rhombohedral Ba6Mn5O15 [R32]
functional: r²SCAN+U
volume: 14.5 Å³ per atom

wurtzite MgS [P63mc]
functional: DFT (r2SCAN)
formation energy: -1.65 eV per atom
experiment: MgS (Fm-3m): formation enthalpy = -84.39 kcal/mol (298 K)

Cs3Cu5O4 [C2/m]
functional: DFT (PBEsol)
formation energy: -0.80 eV per atom

rhombohedral Ge3Sb4Se9S3 [R3c]
functional: hybrid DFT (HSE06)
calculated least direct gap: 2.01 eV

orthorhombic BaCu2O4 [Fmmm]
functional: HSE06+D3
calculated band gap: 2.71 eV

Ba2SnSbN [R3m], (01-18) surface
functional: r²SCAN+rVV10
remark: perhaps lowered by a distortion
surface energy: 0.58 J/m²

monoclinic Pt2MoO4 [C2/c]
functional: DFT (r2SCAN)
phonon-limited resistivity at 300 K along the best direction in r2SCAN: 5.70 μΩ cm
ratio of the highest to the lowest resistivity by direction in r2SCAN: 147.34
phonon-limited resistivity at 77 K by Ziman's formula in r2SCAN: 1.61 μΩ cm
rise of the phonon-limited resistivity with temperature at 300 K in r2SCAN: 0.362 % per K
Drude lifetime of the electrons at 300 K in r2SCAN: 32.1 fs
plasma energy in r2SCAN: 4.21 eV

Ba2Y2O5 [C2/m]
functional: DFT (r2SCAN)
volume: 17.4 Å³ per atom

rhombohedral Mg10N [R-3m]
functional: DFT (PBEsol)
phonon-limited resistivity at 300 K along the best direction: 7.30 μΩ cm
ratio of the highest to the lowest resistivity by direction: 3.06
phonon-limited resistivity at 77 K by Ziman's formula: 1.19 μΩ cm
rise of the phonon-limited resistivity with temperature at 300 K: 0.379 % per K
Drude lifetime of the electrons at 300 K: 19.4 fs
plasma energy in PBEsol: 5.17 eV

orthorhombic Zr2Nb3Cd5 [Amm2]
functional: DFT (r2SCAN)
net magnetic moment: 0.00 μB per atom

zircon-type LuVO4 [I41/amd], temperature: 300
functional: hybrid DFT (HSE06)
lattice thermal conductivity in its best direction at 300 K by the Boltzmann equation in HSE06: 7.26 W/(m K)
mean lattice thermal conductivity with one isotope of each element at 300 K by the Boltzmann equation in HSE06: 6.45 W/(m K)
share of the heat-carrying phonons' scattering that is by four-phonon collisions at 300 K by the Boltzmann equation in HSE06: 6.3 %
free path beyond which half of the heat is carried at 300 K by the Boltzmann equation in HSE06: 25.8 nm
lattice thermal conductivity along a at 300 K by the Boltzmann equation in HSE06: 6.03 W/(m K)
lattice thermal conductivity along b at 300 K by the Boltzmann equation in HSE06: 6.03 W/(m K)
experiment: thermal conductivity = 7.5 W/(m K) (single crystal, along a, undoped, approximate literature average)

rhombohedral Mg4Se3S [R-3m]
functional: hybrid DFT (HSE06)
least vertical distance from the electrons' band to the next, near its edge, in HSE06, up to 5 eV: 1.22 eV
limited density-of-states mass of the electrons in HSE06: 0.65 mₑ

tetragonal AlSbO4 [I41md]
functional: DFT (r2SCAN)
density: 5.76 g/cm³
energy above competing phases: -110 meV/atom
cohesive energy: 5.23 eV/atom

SnNbO4 [Cm]
functional: r²SCAN+rVV10
formation energy: -2.36 eV per atom

tetragonal LaBiOSe2 [P4/nmm]
functional: r²SCAN+rVV10
net magnetic moment: 0.00 μB per atom

rhombohedral Ta3CN [R3m]
functional: DFT (PBEsol)
bulk modulus: 302 GPa

tetragonal Y2Mo2O7 [I41/a]
functional: r²SCAN+U
mean linear thermal expansion at 300 K in the full quasi-harmonic approximation by r2SCAN+U: 10.4 10⁻⁶/K
share of the positive part of the expansion at 300 K that modes with a negative Grüneisen parameter cancel, by r2SCAN+U: 0.00 %

hexagonal In2Ga3O7 [P63/mmc]
functional: DFT (r2SCAN)
width of the clear window above the lowest plasmon: 3.37 eV
width of the hyperbolic range of photon energy: 0.09 eV
chroma C*: 30
lightness L*: 16
redness a*: 26
yellowness b*: -14

rhombohedral LuVSe2 [R-3m]
functional: DFT (r2SCAN)
density: 7.82 g/cm³
energy above competing phases: 248 meV/atom
cohesive energy: 4.84 eV/atom
states at Fermi level: 0.64 per eV per atom

BeB2ON2 [Cmc21]
functional: evGW0 from r²SCAN
least direct gap by evGW0: 8.88 eV

rhombohedral SrHg3Ti4O12 [R-3]
functional: DFT (r2SCAN)
electronic permittivity by r2SCAN: 6.62

monoclinic Ba2SiSb4 [Cm]
functional: DFT (r2SCAN)
calculated band gap: 0.00 eV

tetragonal KNaCaCuO2 [I-4m2]
functional: DFT (r2SCAN)
formation energy: -1.37 eV per atom

RbTlS2 [R-3m]
functional: r²SCAN+rVV10
volume: 26.4 Å³ per atom